Simulation summary

compound & symmetry & theory & remark & magnetic moment [Bohr magnetons per atom] \\
\hline
Ru$_6$MnSi$_5$ & P$\bar{3}$m1, #164 & r²SCAN & - & 0.34 \\
CrW$_7$P$_{16}$O$_{56}$ & P$\bar{1}$, #2 & r2SCAN+U & the magnetic order is undecided & 0.05 \\
Ra2LaAsO6 & Fm-3m & GGA-PBEsol & - & 0.00 \\
SrY2O & R-3m & r²SCAN & - & 0.00 \\
PdZnP$_2$O$_7$ & Imma, #74 & r²SCAN & - & 0.00 \\
Y$_4$Ge$_5$Si$_2$ & C222$_1$, #20 & r²SCAN & - & 0.00 \\
Pd$_3$SmS$_4$ & Pm$\bar{3}$n, #223 & r²SCAN & 4f moments left out & 0.00 \\
GaRhSc$_2$ & P4/mmm, #123 & r2SCAN+rVV10 & - & 0.00 \\